We ran HSE06 on interstitial O in La6MoO12 (R-3) and found that its (0/+2) level relative to the valence band maximum is 1.03 eV, its (0/+2) level's depth below the conduction band minimum is 2.69 eV, its (-2/0) level relative to the valence band maximum is 1.93 eV and its (-2/0) level's depth below the conduction band minimum is 1.79 eV.
When Se_i in tetragonal Zn2TeSe (I-42d) is calculated with HSE06, the (0/+2) level relative to the valence band maximum is 0.24 eV and the (0/+2) level's depth below the conduction band minimum is 2.04 eV.